DFT-PBEsol gives diffusion of S along the Σ11 (113)[1-10] symmetric tilt GB in fcc Cu (remark: the same calculation in r2SCAN missed its lab check) an energy change on segregation from the lowest-energy site in bulk Cu (negative if energetically favourable) of -0.34 eV.